DFT results

| compound | case | method | remark | min. Cl-F bond distance [Å] | longest Cl-F bond distance [Å] | adsorbate–surface Cl–O bond length [Å] | height z (z = 0 at the top heavy atom of the adsorbate-free surface) [Å] |
|---|---|---|---|---|---|---|---|
| pristine monoclinic ZrO2(-111) | Cl atom (bonded to 3 F, and to O of the surface) of intact adsorbed ClF3, coverage 0.75 per nm² | r2SCAN+rVV10 | at best metastable, as a reacted form is lower | 1.74 | 1.90 | 1.90 | 1.4 |
| clean wurtzite ZnO(10-10) | Cl atom (in ClF2; bonded to 2 F, and to O of the surface) of reacted ClF3 (split into ClF2 (on O and Zn) and F (on Zn)), coverage 0.75 per nm² | r2SCAN+rVV10 | other products may be lower | 1.79 | 1.95 | 1.56 | 1.5 |